DFT results

We ran hybrid DFT (HSE06) on rhombohedral CaAl2HfO6 (No. 155) and found that its calculated direct gap E_g,dir is 5.453 eV.
When orthorhombic PbAs2S4 (No. 62) (under 3 GPa pressure) is calculated with DFT (LDA), the calculated direct gap E_g,dir is 0.776 eV.
When cubic AlGa3P4 (No. 215) is calculated with DFT (r2SCAN), the calculated direct gap E_g,dir is 1.997 eV.
We ran B3LYP on cubic barium hafnium sulfide and found that its calculated direct gap E_g,dir is 2.403 eV.
When GeZrO3 (Amm2) is calculated with HSEsol, the calculated direct gap E_g,dir is 4.174 eV.
We ran HSE06@PBE on tetragonal SnMgSe2 (No. 99) and found that its calculated direct gap E_g,dir is 1.263 eV.
We ran HSE06@PBE on Zn3S2Se (P3m1) and found that its calculated direct gap E_g,dir is 2.495 eV.
When WTeO6 (P4cc) (at 2.5 GPa) is calculated with HSE06@PBE, the calculated direct gap E_g,dir is 1.973 eV.